TiVSi2 (space group No. 10); PET-OMAD-S (machine-learned potential); lowest zone-center optical phonon frequency (negative if imaginary) 94.67 cm-1
SrLaPt2Ga2 (space group No. 164); HSE06; formation energy from the elements -1.00 eV/atom
InGaAl2Sb3As (space group Cm); BEEF-vdW (remark: doubtful: the gap is so narrow that the bands may be inverted); CBM effective mass 0.03 m0
In4SnO8 (space group No. 12); PBEsol; Debye temperature from elastic constants 307.8 K